[LDA] Mo2SeTe3, neutral V_Te (site 1 of 3) in a sheet, simulation box of 36 atoms: mean density of states in a window of roughly ±0.4 eV centred on E_F = 0.352 states/eV per atom
[HSE06] MnP-type palladium monosilicide, Zn_Pd, sublattice concentration 1/16: mean density of states in a window of roughly ±0.4 eV centred on E_F = 0.237 states/eV per atom
[HSE12s] Cu14ZnGe in Amm2: mean density of states in a window of roughly ±0.4 eV centred on E_F = 0.222 states/eV per atom
[r²SCAN] ZrRhAl2 in P4/mmm, neutral Zr_i, simulation box of 32 atoms: mean density of states in a window of roughly ±0.4 eV centred on E_F = 0.484 states/eV per atom
[r²SCAN] MgLa3Pt2AuIn2 in Amm2: mean density of states in a window of roughly ±0.4 eV centred on E_F = 0.609 states/eV per atom
[PBEsol] HfZrNb4Al8 in P4/mmm: mean density of states in a window of roughly ±0.4 eV centred on E_F = 0.437 states/eV per atom, mixing energy relative to ZrNb2Al4 and HfNb2Al4 in the I4/mmm structure = -0.093 meV atom⁻¹
[r²SCAN] Pd15WAl32 in Im-3m (remark: doubtful): mean density of states in a window of roughly ±0.4 eV centred on E_F = 0.359 states/eV per atom
[optB86b-vdW] Pt2Si (diplatinum silicide) in I4/mmm, Cd_Si, sublattice concentration 1/8 (remark: doubtful: the cell's symmetry or starting geometry may have kept it from a lower structure): mean density of states in a window of roughly ±0.4 eV centred on E_F = 0.371 states/eV per atom
[PBEsol] Sc4AsSb3 in Cmmm, Bi substituting for As, 1 in 4: mean density of states in a window of roughly ±0.4 eV centred on E_F = 0.220 states/eV per atom
[PBEsol] CoNiCu2 in P3m1: mean density of states in a window of roughly ±0.4 eV centred on E_F = 0.865 states/eV per atom, spin polarization ratio near the Fermi energy = -56.73 %, largest atomic spin magnetic moment = 1.662 μ_B
[r²SCAN] MoCu2Al6 in P-3m1, neutral Mo-on-Al antisite (4-fold site), 36-atom cell (remark: doubtful: the cell's symmetry or starting geometry may have kept it from a lower structure): mean density of states in a window of roughly ±0.4 eV centred on E_F = 0.425 states/eV per atom
[r²SCAN] V2GaB in R3m: mean density of states in a window of roughly ±0.4 eV centred on E_F = 0.468 states/eV per atom